{"compound": "Ba2Au2Sn", "space_group": "Immm", "system": "(100) slab, 7.1 Å film", "method": "hybrid DFT (HSE06)", "remark": "doubtful: it includes the strain energy of another functional's geometry", "surface energy σ [J m⁻²]": 0.57}
{"compound": "Y2CoSi2", "space_group": "C2/m", "system": "(010) slab, 4.1 Å film", "method": "hybrid DFT (HSE06)", "remark": "doubtful: it includes the strain energy of another functional's geometry", "surface energy σ [J m⁻²]": 1.61}